Calculated properties

According to MS-PBEl, L10 PtCr has a volume of 13.8 Å³ per atom.

At the r2SCAN+rVV10 level, Mo2STe3 (P-3m1) (-1% biaxial strain in the (0001) plane) shows a volume of 23.3 Å³ per atom.

At the DFT (PBEsol) level, AlPdCaSi2 (I-4m2) ((100) plane strained biaxially by +3.6%) shows a volume of 18.0 Å³ per atom.

According to DFT (PBEsol), K2NiF4-type rubidium tetrafluorozincate has a volume of 16.6 Å³ per atom.